Calculated properties

Task: estimate the DFT (PBEsol) result for cubic AlBa2BiO6 (space group Fm-3m).
Answer: formation energy from the elements -2.36 eV/atom

Task: estimate the r2SCAN meta-GGA result for In7PN4Sb2 (space group R3m) (remark: doubtful: it includes the strain energy of another functional's geometry).
Answer: formation energy from the elements 0.07 eV/atom